First-principles data

Crystal  Case  Theory  Remark  Segregation energy from a substitutional site in bulk Ru (negative if bound) [eV]
Ti at the (11-24)[1-100] symmetric tilt grain boundary in hcp Ru  substituting on the most open Ru site, one solute atom per 0.65 nm²  DFT-r2SCAN  this method missed its lab check  -0.37